Al7BN8 (Cm), interstitial C, an ordered alloy by HSE06 hybrid DFT => nearest-neighbour distance dNN of C (neighbour: N), charge +1 1.25 Å